[r2SCAN] LaYCu2O2Se2 [P4mm]: rms displacement of La along c at 298 K = 0.086 Å, u_rms,⊥c(La, 298 K) = 0.072 Å, rms displacement of Y along c at 298 K = 0.083 Å, u_rms,⊥c(Y, 298 K) = 0.078 Å, rms displacement of Cu along c at 298 K = 0.142 Å, u_rms,⊥c(Cu, 298 K) = 0.156 Å
[r2SCAN] YScV2O8 [I-4m2]: rms displacement of Y along c at 298 K = 0.075 Å, u_rms,⊥c(Y, 298 K) = 0.071 Å, rms displacement of Sc along c at 298 K = 0.087 Å, u_rms,⊥c(Sc, 298 K) = 0.082 Å, rms displacement of V along c at 298 K = 0.071 Å, u_rms,⊥c(V, 298 K) = 0.072 Å
[r2SCAN] Hf2TiNi2Pd2As4 [Pm]: √⟨u_a²⟩ of Hf at 298 K = 0.068 Å, √⟨u_b²⟩ of Hf at 298 K = 0.068 Å, rms displacement of Hf along c at 298 K = 0.066 Å, √⟨u_a²⟩ of Ti at 298 K = 0.070 Å, √⟨u_b²⟩ of Ti at 298 K = 0.077 Å, rms displacement of Ti along c at 298 K = 0.071 Å
[r2SCAN] LiBa2B5O10 [P2_1/m]: √⟨u_a²⟩ of Li at 298 K = 0.102 Å, √⟨u_b²⟩ of Li at 298 K = 0.103 Å, rms displacement of Li along c at 298 K = 0.099 Å, √⟨u_a²⟩ of Ba at 298 K = 0.089 Å, √⟨u_b²⟩ of Ba at 298 K = 0.096 Å, rms displacement of Ba along c at 298 K = 0.093 Å
[r2SCAN+U] Zn3CoFe8O16 [P-4m2]: rms displacement of O along c at 298 K = 0.071 Å, u_rms,⊥c(O, 298 K) = 0.070 Å
[r2SCAN] Sc2(HPO3)3 [P6_3/m]: rms displacement of O along c at 298 K = 0.125 Å, u_rms,⊥c(O, 298 K) = 0.153 Å
[r2SCAN] Na5Tm4Si4O16F [I-4]: rms displacement of Na along c at 298 K = 0.152 Å, u_rms,⊥c(Na, 298 K) = 0.101 Å, rms displacement of Tm along c at 298 K = 0.067 Å, u_rms,⊥c(Tm, 298 K) = 0.063 Å, rms displacement of Si along c at 298 K = 0.060 Å, u_rms,⊥c(Si, 298 K) = 0.065 Å
[r2SCAN] SrGeO3 [C2/c]: √⟨u_a²⟩ of O at 298 K = 0.103 Å, √⟨u_b²⟩ of O at 298 K = 0.118 Å, rms displacement of O along c at 298 K = 0.110 Å
[r2SCAN] AlB2 [P6/mmm]: rms displacement of Al along c at 298 K = 0.070 Å, u_rms,⊥c(Al, 298 K) = 0.076 Å, rms displacement of B along c at 298 K = 0.076 Å, u_rms,⊥c(B, 298 K) = 0.060 Å
[r2SCAN] Sm2Be2GeO7 [P-421m]: rms displacement of O along c at 298 K = 0.071 Å, u_rms,⊥c(O, 298 K) = 0.075 Å
[r2SCAN] Ba2Hf3O8 [C2/m]: √⟨u_a²⟩ of Ba at 298 K = 0.080 Å, √⟨u_b²⟩ of Ba at 298 K = 0.087 Å, rms displacement of Ba along c at 298 K = 0.091 Å, √⟨u_a²⟩ of Hf at 298 K = 0.077 Å, √⟨u_b²⟩ of Hf at 298 K = 0.069 Å, rms displacement of Hf along c at 298 K = 0.065 Å
[r2SCAN] Li2WO4 [R-3]: rms displacement of Li along c at 298 K = 0.116 Å, u_rms,⊥c(Li, 298 K) = 0.127 Å, rms displacement of W along c at 298 K = 0.087 Å, u_rms,⊥c(W, 298 K) = 0.099 Å, rms displacement of O along c at 298 K = 0.111 Å, u_rms,⊥c(O, 298 K) = 0.125 Å